{"compound": "Be₂CaGe₂", "space_group": "P4/nmm, no. 129", "method": "MACE-MPA-0 (machine-learned potential)", "formation enthalpy [eV/atom]": -0.27}
{"compound": "beta-quartz BeF₂", "system": "(101̄1)-oriented surface, thickness t = 6.6 Å", "method": "r2SCAN", "ionisation energy [eV]": 9.83}
{"compound": "MgTlCl₃", "space_group": "P6₃/mmc, no. 194", "method": "LDA", "hole conductivity effective mass (directional harmonic mean) [m_0]": 1.636}
{"compound": "half-Heusler SnMnAu", "system": "neutral gold monovacancy, supercell size: 24 atoms, reference: pure elements", "method": "vdW-DF2", "remark": "doubtful: it includes the strain energy of another functional's geometry", "formation enthalpy [eV]": 0.13}
{"compound": "YRu2P2", "space_group": "I4/mmm", "system": "(100) surface, 6.0 Å film", "method": "r2SCAN+SOC", "work function [eV]": 4.17}
{"compound": "Ge₃Si", "space_group": "P6₃mc, no. 186", "system": "(101̄0)-oriented surface, 13.7 Å thick hydrogen-passivated film", "method": "HSE06@PBE", "ionisation energy [eV]": 4.67}
{"compound": "ZrGeTe₄", "space_group": "Cmc2₁, no. 36", "method": "MACE-MPA-0 (machine-learned potential)", "formation enthalpy [eV/atom]": -0.55}
{"compound": "K2PtCl6-type TiRb₂Cl₆", "method": "HSE06", "computed maximum gap around the Fermi energy [eV]": 3.491, "computed energy gap between occupied and unoccupied states [eV]": 3.491}
{"compound": "SnHfSe₄", "system": "two-dimensional crystal", "method": "PBEsol", "work function [eV]": 5.90}
{"compound": "Nb₂Ta₃C₅", "space_group": "I4/mmm, no. 139", "method": "WC", "formation enthalpy [eV/atom]": -0.71}
{"compound": "GeSiN₂O", "space_group": "P2₁, no. 4", "system": "gallium at the silicon position, 1-in-6 replacement", "method": "r2SCAN", "computed maximum gap around the Fermi energy [eV]": 3.962, "computed energy gap between occupied and unoccupied states [eV]": 0.034}
{"compound": "K₂Rb₂SeS₄", "space_group": "Cmm2, no. 35", "method": "PBE", "average distance from K to its 7 nearest neighbors [angstrom]": 3.379}
{"compound": "gray As", "space_group": "R-3m", "system": "Sn substituting for As, 1 in 32", "method": "PBEsol", "energy of substitution [eV]": 0.02}
{"compound": "Sc₂YN₃", "space_group": "Cmcm, no. 63", "system": "(001)-oriented surface, thickness t = 9.3 Å", "method": "PBE", "surface formation energy [J/m^2]": 0.96}
{"compound": "BiSb3Te3Se3", "system": "sheet", "method": "PBEsol", "ionisation energy [eV]": 5.08}
{"compound": "HfSnGeSiO₈", "space_group": "Pm, no. 6", "method": "LDA", "remark": "doubtful: it includes the strain energy of another functional's geometry", "formation enthalpy [eV/atom]": -2.64}